Calculated properties

crystal & space group & functional & result \\
\hline
C4H2N4S4 & C2/c & r²SCAN+rVV10 & per-atom electron population of the occupied S(3p) states 3.8; mean energy of the filled sulfur 3p states measured from the valence band edge -3.32 eV \\
C2H9N4O4P & Cc & r²SCAN+rVV10 & single-crystal elastic constant C11 49.2 GPa; single-crystal elastic constant C12 11.6 GPa; single-crystal elastic constant C13 16.3 GPa; single-crystal elastic constant C22 25.0 GPa; single-crystal elastic constant C23 11.9 GPa; single-crystal elastic constant C33 26.3 GPa \\
Nd₂Fe₁₇N₃ & R3̄m & r²SCAN & per-atom electron population of the occupied Nd(5d) states 2.3; Nd 5d-band center vs. E_F (occupied states) -2.69 eV; per-atom electron population of the occupied Fe(3d) states 6.7; Fe 3d-band center vs. E_F (occupied states) -2.66 eV; per-atom electron population of the occupied N(2p) states 4.2; N 2p-band center vs. E_F (occupied states) -5.29 eV \\
La₂Ni₂Ag & P4/mbm & r²SCAN & single-crystal elastic constant C11 72.3 GPa; single-crystal elastic constant C12 65.0 GPa; single-crystal elastic constant C13 53.1 GPa; single-crystal elastic constant C33 94.1 GPa; single-crystal elastic constant C44 22.8 GPa; single-crystal elastic constant C66 23.7 GPa \\
MgNpCl6 & R-3 & r²SCAN+rVV10 & effective mass of electrons 13.00 m_0 \\
BiMg2O2(AsO4) & Cmcm & r²SCAN shifted to the HSE06 gap & n (E ∥ a, λ = 589 nm) 1.91; refractive index n_b at 589 nm 1.86; n (E ∥ c, λ = 589 nm) 1.94 \\
SrZnO₂ & Pnma & r²SCAN & electron density-of-states effective mass 0.34 m_0; effective conduction band density of states (300 K) 5.1e+18 cm⁻³; energy distance from the lowest conduction band to the next 1.27 eV; effective mass of a hole (m*_h) 2.2 m_0; density of states effective mass of holes 7.0 m_0; effective density of states for holes at T = 300 K 4.7e+20 cm⁻³ \\
Mg₂In₃TiS₈ & R3̄m & r²SCAN & shear elastic modulus 26.9 GPa; modulus of elasticity 72.0 GPa; Poisson's ratio (μ) 0.34; mass per unit volume 3.77 g/cm3; bulk modulus 74.7 GPa; universal anisotropy index (5G_V/G_R + K_V/K_R − 6) 1.2 \\
Mg₂Ag₅Sn & I4/mmm & r²SCAN & calculated energy gap including spin-orbit interaction 0.00 eV \\
C₁₂H₁₅NO₆ & P2₁ & r²SCAN+rVV10 & per-atom electron population of the occupied N(2p) states 3.7; mean energy of the filled nitrogen 2p states measured from the valence band edge -5.04 eV \\
Y₂HfPd₉ & P4/mmm & r²SCAN & maximum ρλ over the transport axes 23.9 ×10⁻¹⁶ Ω m² \\
In₂Se₃ & Cc & r²SCAN+rVV10 & single-crystal elastic constant C46 -6.9 GPa \\
LaCu₅Zn₇ & Imm2 & r²SCAN & lightness (L*) 85; CIELAB red-green coordinate a* -1; CIE b* 3; chroma in the CIE L*a*b* colour space 3 \\
CuMnIn₄S₈ & R3m & r²SCAN & magnetization M 0.29 μB per atom \\
LiLa₄CoO₈ & Cmmm & r²SCAN+U & per-atom electron population of the occupied La(5d) states 1.2; mean energy of the filled lanthanum 5d states measured from the valence band edge -2.58 eV; per-atom electron population of the occupied La(4f) states 0.2; mean energy of the filled lanthanum 4f states measured from the valence band edge -1.72 eV; per-atom electron population of the occupied Co(3d) states 7.0; mean energy of the filled cobalt 3d states measured from the valence band edge -2.93 eV \\
Y₂CBr₂ & R3̄m & r²SCAN+rVV10 & per-atom electron population of the occupied Y(4d) states 1.8; per-atom electron population of the occupied C(2p) states 3.5; mean energy of the filled carbon 2p states measured from the valence band edge -0.55 eV; per-atom electron population of the occupied Br(4p) states 5.3; mean energy of the filled bromine 4p states measured from the valence band edge -3.20 eV \\
C₁₀H₆Cl₂N₂O₂ & P2₁/c & r²SCAN+rVV10 & ⟨V_Bader⟩(C) 8.6 Å3; ⟨V_Bader⟩(H) 5.8 Å3; ⟨V_Bader⟩(O) 15.0 Å3; ⟨V_Bader⟩(N) 16.8 Å3; ⟨V_Bader⟩(Cl) 30.2 Å3 \\
KLiUTe₃ & Cmcm & r²SCAN+rVV10 & mean energy of the filled tellurium 5s states measured from the valence band edge -10.27 eV; per-atom electron population of the occupied Te(5p) states 4.6; mean energy of the filled tellurium 5p states measured from the valence band edge -1.84 eV \\
Ir2CoGa & P4/mmm & r²SCAN & magnitude of the Ir spin magnetic moment with spin-orbit coupling 0.43 μ_B; magnitude of the Co spin magnetic moment with spin-orbit coupling 2.24 μ_B; total spin moment M_spin with spin–orbit coupling (SOC) 3.04 μB per formula unit \\
NiB₄ & Cm & r²SCAN & optical absorption per unit volume of a small spherical particle in water between 400 and 700 nm 12 μm²/μm³; optical absorption per unit volume of a small spherical particle in water between 700 and 1350 nm 8.0 μm²/μm³ \\
HfTe₅ & Cmcm & r²SCAN+rVV10 & imaginary dielectric function ε_2 (interband only) at 0.5 eV 44; imaginary dielectric function ε_2 (interband only) at 0.75 eV 43; imaginary dielectric function ε_2 (interband only) at 1 eV 28; imaginary dielectric function ε_2 (interband only) at 1.25 eV 20; imaginary dielectric function ε_2 (interband only) at 1.5 eV 23; imaginary dielectric function ε_2 (interband only) at 2 eV 8.7 \\
C₁₄H₁₂ClNO₂ & P1̄ & r²SCAN+rVV10 & ΔH_f -0.19 eV/atom \\
V2Mn3Al & Cmmm & r²SCAN & single-crystal elastic constant C11 234 GPa; single-crystal elastic constant C12 7.7 GPa; single-crystal elastic constant C13 61.8 GPa; single-crystal elastic constant C22 238 GPa; single-crystal elastic constant C23 65.5 GPa; single-crystal elastic constant C33 176 GPa \\
SrZrF₆ & R3̄m & r²SCAN & energy above the ground-state hull 93 meV atom⁻¹; E_coh per atom 5.67 eV/atom; mass per unit volume 4.29 g/cm3 \\
Rb3K2AgI6 & C2/m & r²SCAN+rVV10 & per-atom electron population of the occupied I(5p) states 5.7; mean energy of the filled iodine 5p states measured from the valence band edge -1.08 eV \\
Ti₆Zn₇ & R3̄m & r²SCAN & volume 15.1 A^3/atom \\
RaZrN₂ & P4/nmm & r²SCAN & ⟨V_Bader⟩(Ra) 29.1 Å3; ⟨V_Bader⟩(Zr) 11.9 Å3; ⟨V_Bader⟩(N) 17.7 Å3 \\
MgCu₃Zn₃ & P6₃/m & r²SCAN & energy width ΔE of the hyperbolic window 0.00 eV; mean imaginary part of the interband dielectric function from 800 to 2500 nm 38 \\
WMoTeSe3 & P-6m2 & r²SCAN+rVV10 shifted to the HSE06 gap & ordinary index n_o at 589 nm (E ⊥ c) 4.49; n (E ∥ c, λ = 589 nm) 3.53 \\
Sr₄CrMoO₈ & C2/m & r²SCAN+U & largest sphere-integrated spin magnetic moment 2.30 μ_B \\
Ca₂PbSnCl₈ & P2/m & r²SCAN+rVV10 & V_zz(Sn) -1.47 ×10²¹ V/m²; EFG asymmetry parameter η at the Sn site 0.94 \\
CsVF₅ & C2/c & r²SCAN+U & energy above the ground-state hull 47 meV atom⁻¹; mass per unit volume 3.53 g/cm3 \\